Computed values

| Crystal | Symmetry | Case | Method | Work function Φ [eV] |
|---|---|---|---|---|
| HfNi2B2 | I4/mmm | (114) surface, no spin | DFT (r2SCAN) | 4.1 |
| La-Mg-Al compound LaMgAl₄ | P6/mmm | (101̄2) surface | DFT (r2SCAN) | 3.8 |
| Nb-Co-Ga compound Nb₂Co₃Ga | P6₃/mmc | (101̄0) surface | DFT (r2SCAN) | 4.5 |
| hafnium molybdenum silicide HfMoSi | Pnma | (110) surface | DFT (r2SCAN) | 3.9 |